{"formula": "Mg4ZnSe5", "sg": "Cmc21", "xc": "r2SCAN", "r2SCAN full-QHA average linear CTE at room temperature [10⁻⁶/K]": 6.5, "fraction of the positive contribution to thermal expansion canceled by modes with negative Grüneisen parameters at room temperature (r2SCAN) [%]": 30, "thermoelastic relaxation strength ΔTE (r²SCAN, T = 300 K) [parts per thousand]": 3.66}
{"formula": "TiV3", "sg": "P4/nmm", "xc": "r2SCAN", "net magnetic moment μ [μB/atom]": 0.00}
{"formula": "Sc4TeS2", "sg": "Cmcm", "xc": "r²SCAN+rVV10", "modulus of elasticity in shear [GPa]": 36, "elastic modulus (E) [GPa]": 96}
{"formula": "Sc2Rh5P2", "sg": "P4/mmm", "xc": "r²SCAN+rVV10", "ratio of the second-largest to the largest principal plasma energy": 1, "solar absorptance of a flat surface [%]": 40, "luminous transmittance in daylight (10 nm film) [%]": 22, "−ε′/ε″ (633 nm)": 0.29, "reflectance R at λ = 633 nm [%]": 64, "reflectivity difference ΔR between polarisations at λ = 633 nm [points]": 4}
{"formula": "CeCd(PO4)2", "sg": "I-4m2", "xc": "r²SCAN+rVV10", "net magnetic moment μ [μB/atom]": 0.00}
{"formula": "LiThCu4", "sg": "F-43m", "xc": "r2SCAN", "average volume per atom [A^3/atom]": 15.6}
{"formula": "Zr5Sn4", "sg": "P63/mcm", "xc": "r²SCAN+rVV10", "ρλ [10⁻¹⁶ Ω m²]": 24.2, "ρλ along the best axis [10⁻¹⁶ Ω m²]": 15.8, "ρλ along the worst axis [10⁻¹⁶ Ω m²]": 32.9, "transport spin polarization (negative if minority spins dominate) [%]": 0.00}
{"formula": "SrLa5In6(001)", "sg": "Immm", "xc": "r2SCAN", "work function Φ [eV]": 3.08}
{"formula": "AlTa3O9(210)", "sg": "Pmc21", "xc": "r2SCAN", "E_surf [J m⁻²]": 0.90}
{"formula": "ScRhGe", "sg": "P-62m", "xc": "r2SCAN", "compression modulus [GPa]": 154}
{"formula": "TiMoTc2(110)", "sg": "Fm-3m", "xc": "r2SCAN", "E_surf [J m⁻²]": 3.03}
{"formula": "ScTi4N4(310)", "sg": "I4/m", "xc": "r2SCAN", "work function Φ [eV]": 2.94}
{"formula": "CuIn3P2Te2", "sg": "P-4m2", "xc": "r2SCAN", "r2SCAN electron-phonon coupling constant λ at a doping of 0.1 holes per atom": 0.25, "r2SCAN ωln for hole doping of 0.1 per atom [meV]": 8.5, "superconducting critical temperature Tc at a hole doping of 0.1 per atom (anisotropic theory, r2SCAN) [K]": 0.0, "superconducting critical temperature Tc at a hole concentration of 0.1 per atom in r2SCAN [K]": 0.0}
{"formula": "Na2MgSnTe4", "sg": "I-42m", "xc": "HSE06", "computed Eg^dir [eV]": 1.34}
{"formula": "rock-salt ThN", "sg": "Fm-3m", "xc": "PBEsol", "compression modulus [GPa]": 193, "experiment": "bulk modulus = 175 GPa (NaCl-type, synchrotron XRD)"}
{"formula": "NaInSe2", "sg": "R-3m", "case": "temperature: 300, carriers: electrons, doping: 19", "xc": "AMSET in r²SCAN with spin-orbit coupling", "n-type carrier mobility at room temperature computed with AMSET [cm² V⁻¹ s⁻¹]": 49, "AMSET-predicted Seebeck coefficient α at room temperature for 10¹⁹ cm⁻³ electron doping [μV K⁻¹]": -258, "maximum n-type power factor at room temperature (AMSET) [μW/(cm K²)]": 22.1}
{"formula": "Mn2AlSi", "sg": "I4/mmm", "xc": "r2SCAN", "ΔEf [eV atom⁻¹]": -0.31}
{"formula": "ScV2O6", "sg": "Cm", "case": "temperature: 300", "xc": "Boltzmann equation in the hybrid HSE06", "average phonon linewidth-to-frequency ratio at room temperature from the Boltzmann transport equation with HSE06 [%]": 4.40, "fractional contribution of the wave-like channel to κph at room temperature (BTE, HSE06 force constants) [%]": 17.43}
{"formula": "Ba8Zr3Sb4O24", "sg": "I4/mmm", "xc": "HSE06", "net magnetic moment μ [μB/atom]": 0.00}
{"formula": "MgBe2N2", "sg": "P-3m1", "xc": "the Bethe-Salpeter equation (on r²SCAN's bands)", "Bethe-Salpeter binding energy Eb of the first singlet exciton [eV]": 0.249, "oscillator strength f of the lowest-energy bright exciton, maximized over light polarization [per nm³]": 2.8, "total oscillator strength per unit volume of the lowest-energy bright exciton [per nm³]": 1.87, "energy spacing from the lowest singlet exciton (S1) to the first nondark one [meV]": 0.000, "first bright exciton energy above S1 [meV]": 0.000}
{"formula": "MoCr3", "sg": "Cmcm", "xc": "r2SCAN", "average volume per atom [A^3/atom]": 13.5}
{"formula": "Ti2CdC MAX phase", "xc": "r2SCAN", "compression modulus [GPa]": 124}
{"formula": "CaCrO3", "sg": "Pnma", "xc": "r2SCAN", "computed Eg^dir [eV]": 0.43}
{"formula": "Sc2InAl", "sg": "Fm-3m", "case": "(100) surface", "xc": "r2SCAN", "E_surf [J m⁻²]": 1.42}
{"formula": "Ge4SeS3", "sg": "P-1", "xc": "perturbation theory (r²SCAN)", "electronic dielectric constant supplied to AMSET": 11.2}
{"formula": "Sn2SeS", "sg": "Pmn21", "xc": "r²SCAN+rVV10", "modulus of elasticity in shear [GPa]": 21, "elastic modulus (E) [GPa]": 52}
{"formula": "Sc4GaS3(10-12)", "sg": "P63/mmc", "xc": "r2SCAN", "E_surf [J m⁻²]": 0.95}
{"formula": "tetragonal thallium indium diselenide", "xc": "HSE06", "computed Eg^dir [eV]": 1.21, "bandgap calculated with spin–orbit coupling (SOC) [eV]": 1.00, "experiment": "smallest direct gap = 1.36 eV (TlSe type, single crystal, forbidden direct transition fit, optical absorption), band gap = 1.2 eV (indirect)"}
{"formula": "Pb4Zr3TiO12", "sg": "Pm", "xc": "HSE06", "remark": "without LO-TO splitting", "top zone-centre optical mode [cm⁻¹]": 781}
{"formula": "BiIn2Te3(001)", "sg": "Immm", "xc": "r²SCAN+rVV10", "work function Φ [eV]": 4.50}
{"formula": "GdCu6O8Cl", "sg": "Fm-3m", "xc": "r2SCAN", "remark": "the magnetic order is undecided", "largest site-resolved magnetic moment [μB]": 6.84, "spontaneous magnetization [T]": 0.30, "magnitude of the spin polarization at the Fermi level [%]": 92, "energy advantage of parallel spin alignment over the best alternative arrangement [meV per magnetic atom]": -9}
{"formula": "AgZnInS3", "sg": "Cm", "xc": "r²SCAN's bands fitted to HSE06's (with spin-orbit coupling)", "bandgap of the input band structure (HSE06 with SOC) [eV]": 1.56}